First-principles data

At the HSE06 on r²SCAN geometries level, an In atom (bonded to 5 O; to 6 O without the defect; 2.22 Å from the defect) at an O vacancy (charge +2; the missing O was bonded to 3 In and 1 Ga; nearest metals In at 2.2 Å, Ga at 2.2 Å, In at 2.4 Å, In at 2.9 Å and Zn at 3.5 Å) in am-InGaZnO4 (remark: such values missed their lab check, which had only other elements; a learned potential made the glass) shows a quadrupole coupling constant C_Q of ¹¹⁵In of 195 MHz.